First-principles data

formula & case & method & result \\
\hline
americium oxybromide & yttrium incorporated on the americium sublattice in a sheet, 25% Y & DFT (PBEsol) & out-of-plane distance between the outermost atoms 5.616 Å; average of the 4 shortest interatomic distances from the doping site 2.217 Å; change in the in-plane area per atom -0.402 % \\
UNI & neutral N vacancy in a sheet, 24-atom cell & DFT (PBEsol) & out-of-plane distance between the outermost atoms 6.155 Å; mean outward relaxation of the nearest neighbours around the defect 0.078 Å; maximum atomic displacement in the host lattice 0.096 Å \\
ScSeCl & neutral Sc vacancy in a sheet, 36-atom cell & DFT (r2SCAN) & out-of-plane distance between the outermost atoms 5.782 Å; mean outward relaxation of the nearest neighbours around the defect 0.203 Å; maximum atomic displacement in the host lattice 0.802 Å \\
ordered InSe0.75S0.25 & gallium incorporated on the indium sublattice (site 1 of 4) in a sheet, 12.5% Ga & hybrid DFT (HSE06) & out-of-plane distance between the outermost atoms 5.319 Å; average of the 4 shortest interatomic distances from the doping site 2.502 Å; change in the in-plane area per atom -1.683 % \\
Hf2TiS5Se & Sb substituting for Hf (next to 6 S) in a sheet, 16.7% Sb & DFT (r2SCAN) & out-of-plane distance between the outermost atoms 3.067 Å; average of the 6 shortest interatomic distances from the doping site 2.571 Å; change in the in-plane area per atom 0.942 % \\
MnAsSe4 & Ti substituting for Mn in a sheet, 25% Ti & DFT (PBEsol) & out-of-plane distance between the outermost atoms 3.125 Å; average of the 6 shortest interatomic distances from the doping site 2.537 Å; change in the in-plane area per atom 0.093 % \\
rhenium ditelluride & neutral tellurium vacancy (site 2 of 4) in a sheet, 36-atom cell & hybrid DFT (HSE06) & out-of-plane distance between the outermost atoms 4.184 Å; mean outward relaxation of the nearest neighbours around the defect -0.059 Å; maximum atomic displacement in the host lattice 0.224 Å \\
Se6TiV2 & neutral titanium-on-vanadium antisite defect in a sheet, 27-atom cell & DFT (r2SCAN) & out-of-plane distance between the outermost atoms 3.212 Å; mean outward relaxation of the nearest neighbours around the defect 0.023 Å; maximum atomic displacement in the host lattice 0.121 Å \\